Calculated properties

[DFT-PBEsol] Ni₇PdCu₄Sn₄ [#47]: energy of formation = -0.15 eV per atom
[DFT-HSE06] EuFeO₃ [#62] (remark: not the ground state): largest spin moment on one atom = 6.084 μB